Calculated properties

## monoclinic HfO2 (space group P21/c), F on O's site next to a vacancy of O, on the O site with 4 Hf neighbours at a mean 2.20 Å and the O site with 3 Hf neighbours at a mean 2.08 Å, net spin 0 μB at charge +1 and 1 μB at charge 0
HSE06 + one-dimensional multiphonon theory results
remark: near or past the s-wave limit, so it only shows fast capture; such values missed their lab check badly, and real capture can be far faster
direct multiphonon electron capture cross-section at room temperature, charge state +1: 2.1e-13 cm²
direct multiphonon electron capture cross-section at 150 K, charge state +1: 4.8e-13 cm²
direct multiphonon electron capture cross-section at 450 K, charge state +1: 1.3e-13 cm²
C_n (300 K, direct multiphonon capture, defect charge q = +1 before capture): 2e-06 cm³/s
E_a of the electron capture cross section around 300 K, defect initially in charge state +1: -0.03 eV

## charge-compensated Sr-doped tetragonal ZrO2 (P42/nmc) with Sr on 3.12% of cation sites and vacancies on 1.56% of O sites, lattice-matched to the polar phase's (111) plane under +3% biaxial strain, own minimum-energy orientation, cation disorder from a single Zr31SrO63 SQS
r2SCAN+rVV10 results
remark: the tetragonal cell is distorted, and is tetragonal only on average
mass density: 5.826 g cm⁻³
effective polar phonon wavenumber: 277 cm^-1

## a 4-atom Ir cluster on Rh(111), lowest form found, unreacted with the surface
RPBE results
remark: the same calculation in r2SCAN+rVV10 missed its lab check
binding energy per atom relative to isolated adatoms (positive = bound): 0.81 eV
energy to remove one atom from the cluster as an isolated adatom: 1.08 eV
energy per metal atom referenced to the bulk phase of the metal: 1.28 eV
E_b/n relative to isolated gas-phase atoms (positive = bound): 5.25 eV
E_frag (2 + 2 atoms, fragments adsorbed): 1.52 eV

## amorphous Ta2O5 with 4.7 OH per nm², reaction Mo(CO)6 → Mo(CO)5* + CO, 1.27 nm² cell, gas at 10 Pa
transition-state theory on r2SCAN+rVV10 results
remark: this method missed its lab check on sticking probabilities; one patch of a glass that a learned potential made; the slab has a lower form
base-10 logarithm of the per-site net rate in s⁻¹ at 150 °C, assuming no competing reactions: -6.1
base-10 logarithm of the per-site net rate in s⁻¹ at 250 °C, assuming no competing reactions: -5.0
base-10 logarithm of the per-site net rate in s⁻¹ at 350 °C, assuming no competing reactions: -4.3
base-10 logarithm of the per-site net rate in s⁻¹ at 450 °C, assuming no competing reactions: -3.7

## N substitutional at the Se site of freestanding single-layer 1T-PtSe2
HSE06 results
ground-state charge for electron chemical potential at midgap: 0.00 e
largest stable q (signed): 0.00 e
stable charge state, min.: -1 e

## GaN (gallium nitride) (space group P63mc), hexagonal wurtzite, stretched by the same strain along both axes in (0001), thickness unconstrained
r²SCAN results
stored elastic energy when biaxially strained by 0.8%: 1.9 meV per atom
stored elastic energy when biaxially strained by 2%: 11.9 meV per atom
stored elastic energy when biaxially strained by 4%: 46.1 meV per atom
stored elastic energy when biaxially strained by 6%: 99.0 meV per atom
stored elastic energy when biaxially strained by 8%: 167.5 meV per atom
stored elastic energy when biaxially strained by 10%: 248.4 meV per atom

## gas-phase dissociative ionization e⁻ + ZnMe(OiPr) → ZnMe + OiPr⁺ (rearranged) + 2 e⁻
r2SCAN-D4//ωB97X-D3(BJ) results
remark: not checked against measurements
0 K thermochemical limit for the reaction: 9.33 eV

## one Ag atom on free-standing pristine monolayer 1H-MoS2, at 6% biaxial tension
r2SCAN+rVV10 results
remark: this method missed its lab check
binding energy at the most stable site, relative to the free atom (positive = bound): 1.43 eV
energy at the top of the pass-through barrier, relative to the atom far from the sheet: 1.02 eV
adsorption energy at the most stable site relative to bulk Ag, negative if more stable than the bulk: 1.73 eV
energy of the penetration transition state referenced to bulk Ag: 4.19 eV

## reaction Mo((CH3)3CN)2(N(CH3)2)2* → Mo(CH3C(CH2)(CH3)N)((CH3)3CN)(N(CH3)2)2* + H* on Mo(321) precovered with 5.4 Al per nm², simulation cell of 1.67 nm² in the surface plane
optB88-vdW//rev-vdW-DF2 results
remark: the same calculation in rev-vdW-DF2 missed its lab check on clean surfaces' barriers; the clean surface was searched harder than the layer
transition-state energy relative to that on the clean surface, both referenced to the gas phase: 1.80 eV

## methylated amorphous SiO2 with 2.8 Si-CH3/nm² and 1.4 OH/nm² (model of SiOCH), reaction Ru(tmm)(CO)3 → Ru(tmm)(CO)2* + CO (Ru(tmm)(CO)3 = tricarbonyl(trimethylenemethane)ruthenium) at a full inhibitor layer of butyltrihydroxysilane (bound by Si(nBu)(OH)3 → SiC4H11O3* + H*; 2.8 per nm²), less one molecule per cell,, lateral cell area: 1.45 nm²
rev-vdW-DF2//r2SCAN+rVV10 results
remark: not checked against measurements; one patch of a glass that a learned potential made; the slab may have a lower form
reaction energy with the products still adsorbed, referenced to the separated reactants: 1.22 eV
ΔE, separated reactants → separated products: 1.40 eV

## gas-phase reaction WCl3(OiPr)3 → WCl3(OiPr)2 + OiPr
a collision-limit estimate on r2SCAN-D4//PBE0-D3(BJ) results
remark: not checked against measurements
upper-bound log10 k(p→∞) at 200 °C, with k in s⁻¹: -13.5
upper-bound log10 k(p→∞) at 300 °C, with k in s⁻¹: -7.5
upper-bound log10 k(p→∞) at 400 °C, with k in s⁻¹: -3.3

## Ru_i in amorphous Ta3N5, q = +2, cell-to-cell mean
DD-PBE0 on r2SCAN geometries results
remark: not checked against measurements; a learned potential made the glass
barrier to diffuse 10 Å from its lowest-energy site: 3.07 eV

## TiN (100), bare, MoO2Cl2 adsorbed on a full inhibitor layer of butyltrihydroxysilane (bound by Si(nBu)(OH)3 → SiC4H11O3* + ½ H2; 5.6 per nm²), less one molecule per cell,, lateral cell area: 1.78 nm²
r2SCAN+rVV10 results
remark: not checked against measurements; includes a rearrangement of the surface; it binds more strongly between the inhibitors
adsorption energy of the intact molecule, negative when bound: -1.18 eV

## gas-phase reaction Ti(N(CH3)2)4 + SiH(NH2)3 → TiH(N(CH3)2)3 + Si(NH2)3(N(CH3)2), second reactant: a molecular model of a hydride on nitride; surface modeled: silicon nitride
PW6B95-D3(BJ)//ωB97X-D3(BJ) results
remark: not checked against measurements
enthalpy change from reactants to products at 298 K: 25.8 kJ mol⁻¹

## a shorted capacitor of wurtzite Al0.67Sc0.33N (0001) between Ti-ended TiN(111) electrodes, 8 cation planes thick, ordered alloy with zigzag chains of the rarer cation, rock-salt TiN strained to fit the film, abrupt single-domain model, with 1/3 N removed for each outermost cation at its top interface, polarized away from the top interface, planes counted from the interface that the polarization points away from
r2SCAN+rVV10 results
remark: not checked against measurements; the electrode is strained by up to 5.6%
mean Bader charge per cation in cation plane 1: 1.47 e
mean Bader charge per cation in cation plane 2: 2.22 e
mean Bader charge per cation in cation plane 3: 2.23 e
mean Bader charge per cation in cation plane 4: 2.23 e
mean Bader charge per cation in cation plane 5: 2.22 e
mean Bader charge per cation in cation plane 6: 2.22 e

## In-Ga-Zn oxide (amorphous, 1:1:2 metal atomic ratio), O atom (neighbours Ga at 1.86 Å (which has 4 O), Zn at 2.02 Å (4 O), Zn at 2.10 Å (4 O), In at 2.34 Å (5 O); 2.66 Å from the defect) at interstitial H (charge -1; as H on metal; nearest metals Ga at 1.7 Å, In at 1.9 Å, Zn at 2.7 Å, In at 3.1 Å and Zn at 3.2 Å)
HSE06 on r2SCAN geometries results
remark: such values missed their lab check; a learned potential made the glass; usually not the lowest form at this charge; the sign means little, as η is near 1
oxygen-17 quadrupolar coupling C_Q: 2.10 MHz
η_Q: 0.91